We ran PET-OMAD-S (machine-learned potential) on Ruddlesden-Popper Mo₂O₇Sr₃ (space group #139) (-1% isotropic strain within the (001) plane) and found that its V/N is 13.0 Å3/atom.